Computed values

Q: What does DFT-PBEsol give for the band of the bend of OH bonded to Si (one mode per cell) at the reacting site after the step O-H* + MoO2Cl2 → O-MoO2Cl* + HCl on (2×1)-reconstructed Si(100) surface with each dimer capped by one OH and one H and all OH on the same side of the row (1.2 nm² cell) (remark: not checked against measurements; the product may have lower forms)?
A: The infrared intensity (per cell, field normal to the surface) is 120 km/mol.